{"compound": "Sr3TiFe2O9", "space_group": "P4/mmm", "system": "uniaxially strained by -1.6% along [110]", "method": "HSE06", "highest spin magnetic moment among all atomic sites [μ_B]": 3.680}
{"compound": "NiGe2", "space_group": "C2/m", "method": "vdW-DF-cx", "average DOS within approximately ±0.2 eV of the Fermi level [states/eV per atom]": 0.333}
{"compound": "Mo5Cr", "space_group": "C2/m", "method": "PBEsol", "heat of formation [eV/atom]": 0.04}
{"compound": "K2Ga2As3", "space_group": "P21/c", "method": "r2SCAN", "theoretical VBM–CBM gap [eV]": 1.62}